H2S adsorbed on bare monoclinic HfO2(-111) (coverage 0.76 per nm², intact) was studied in RPA+rSE@PBEsol//r2SCAN+rVV10 (remark: not checked against measurements; at best metastable, as a reacted form is lower in r2SCAN+rVV10), where its Ead (negative values indicate attraction to the surface) equals -0.89 eV.
Within HSE06-D3//r2SCAN+rVV10, C2H4 adsorbed on Si0.5Ge0.5(100)-(2×1), with one H on each dimer atom (coverage 0.82 per nm², intact) (remark: not checked against measurements; one random arrangement of the alloy; at best metastable, as a reacted form is lower in r2SCAN+rVV10) is found to have an Ead (negative values indicate attraction to the surface) of -0.23 eV.